With HISS, we obtain for the (0001) surface of Li2ZnSi (P63/mmc) (4.1 Å film) a calculated minimum vertical band gap of 0.454 eV.
With r²SCAN, we obtain for a neutral F interstitial in TlPdF3 (Pm-3m) (40-atom cell, from the pure elements) (remark: doubtful) a defect formation enthalpy ΔH$_{f}$ of -0.9 eV.